compound; space group; system; theory; remark; ΔE_sub [eV]
tetragonal ordered W₀.₅Mo₀.₅Ni; P4/mmm; zirconium at the tungsten position, 1/8 substitution; r²SCAN+rVV10; -; -0.8
L12 InPt₃; -; aluminum at the platinum position, 1/24 substitution; PBEsol; -; -1.7
monoclinic Ta₂ZrHfSe₈; Cm; niobium at the tantalum position (site 2 of 2), 1/4 substitution; rVV10; -; -0.1
monoclinic Hf₃S₂SeTe₃; Cm; scandium at the hafnium position (next to 2 S, 1 Se and 3 Te), 1/9 substitution; rVV10; -; -0.6
Zr3Pd3Zn2Al; Cm; Cu substituting for Zn, 1 in 12; HSE06; -; 0.6
cubic In₂Sc₆O; Fm3̄m; silicon at the indium position, 1/8 substitution; r²SCAN+SOC; doubtful: it includes the strain energy of another functional's geometry; 0.1
cubic GaIn₂NaF₆; Fm3̄m; aluminum at the gallium position, 1/4 substitution; PET-OMat-S (machine-learned potential); -; -3.6
stannite Cu2ZnSiS4; I-42m; Te substituting for S, 1 in 16; HSE06; -; 1.3
tetragonal La₂CaSi₂; P4/mbm; zinc at the silicon position, 1/12 substitution; PET-OMat-S (machine-learned potential); -; 1.3
rhombohedral RuLaBa₂O₆; R3̄; germanium at the ruthenium position, 1/4 substitution; HSE06; "not the ground state; doubtful: it includes the strain energy of another functional's geometry"; 0.2
monoclinic Sb₈Te₃; C2/m; sulfur at the tellurium position (6-fold site), 1/9 substitution; HSE06+D3(BJ); -; -0.1
Zr3S5Se; P1; Br substituting for Se, 1 in 4; HSE06+D3(BJ); doubtful: it includes the strain energy of another functional's geometry; -0.3
trigonal SnHf₂SSe₅; P3m1; aluminum at the tin position, 1/4 substitution; r²SCAN+rVV10; doubtful: it includes the strain energy of another functional's geometry; -0.5
Zn3PBrI2; Pm; Se substituting for P, 1 in 4; r2SCAN; -; 0.8
B2 AlRu; Pm3̄m; lithium at the aluminum position, 1/16 substitution; PBEsol; -; 2.5
rhombohedral Ga₄Pd₂RuCa; R3̄m; hafnium at the calcium position, 1/4 substitution; PBEsol; -; 0.8
Ti3Ni4; R-3; Na substituting for Ni (14-fold site), 1 in 16; TM; doubtful: it includes the strain energy of another functional's geometry; 2.8
Ni3Ti-type Pt₃Ti; -; gold at the platinum position (site 1 of 2), 1/24 substitution; r2SCAN; -; 1.0
CdZn4O5; I-4m2; Bi substituting for Cd, 1 in 5; HSE06; doubtful: it includes the strain energy of another functional's geometry; 1.7
orthorhombic Fe₄Sr₄O₁₁; Cmmm; fluorine at the oxygen position (site 1 of 3), 1/22 substitution; r2SCAN; not the ground state; -1.7
orthorhombic InNi₄Ca₂Sb₃; C222; lanthanum at the calcium position, 1/6 substitution; r²SCAN-L; doubtful: it includes the strain energy of another functional's geometry; -0.9
monoclinic Ga₃In₄As₆Sb; Cm; tin at the arsenic position (site 2 of 6), 1/18 substitution; LDA; doubtful: it includes the strain energy of another functional's geometry; 1.3
hexagonal Ca₅As₃; P6₃/mcm; sodium at the calcium position (14-fold site), 1/20 substitution; vdW-DF-cx; doubtful: it includes the strain energy of another functional's geometry; 0.8
monoclinic AlIn₅P₄As₂; Pm; tin at the aluminum position, 1/4 substitution; MACE-MPA-0 (machine-learned potential); -; 1.2